formula  symmetry  system  method  remark  result  expt.
CuZnSe2  Pmc21  -  rSCAN  doubtful: it includes the strain energy of another functional's geometry  formation energy -0.45 eV per atom  -
zinc-blende BP  F-43m  -  LDA  -  mean electronic relative permittivity 9.159; long-wavelength refractive index (mean over directions) 3.026; birefringence (extraordinary less ordinary index) 0.000  electronic permittivity = 8.6 (zincblende), refractive index = 3.1 (at 589 nm)
Cd7S3Se2Te2  Imm2  under biaxial strain of -1% in the (010) plane  PBE  -  volume 29.5 Å³ per atom  -
RuCo2Cu  Cm  -1.5% biaxial strain in the (100) plane  LDA  -  magnetic moment 0.70 μB per atom  -